Simulation summary

[G₀W₀@r2SCAN] orthorhombic perovskite ScAlO3: offset of the lowest direct bandgap above the fundamental bandgap in one-shot GW before excitonic corrections = 0.15 eV
[G₀W₀@r2SCAN] W2TeI2 (Cmcm): offset of the lowest direct bandgap above the fundamental bandgap in one-shot GW before excitonic corrections = 0.00 eV
[G₀W₀@r2SCAN] BiRhO3 (Cmcm): offset of the lowest direct bandgap above the fundamental bandgap in one-shot GW before excitonic corrections = 0.34 eV
[G₀W₀@r2SCAN] Al2CS (Pna21): offset of the lowest direct bandgap above the fundamental bandgap in one-shot GW before excitonic corrections = 0.00 eV
[G₀W₀@r2SCAN] Ca3Cd2O5 (C2/m): offset of the lowest direct bandgap above the fundamental bandgap in one-shot GW before excitonic corrections = 0.30 eV
[G₀W₀@r2SCAN] double perovskite Sr2AlTaO6: offset of the lowest direct bandgap above the fundamental bandgap in one-shot GW before excitonic corrections = 0.00 eV
[G₀W₀@r2SCAN] kyawthuite (BiSbO4): offset of the lowest direct bandgap above the fundamental bandgap in one-shot GW before excitonic corrections = 0.06 eV
[G₀W₀@r2SCAN] TlBaHfTaO6 (F-43m): offset of the lowest direct bandgap above the fundamental bandgap in one-shot GW before excitonic corrections = 0.26 eV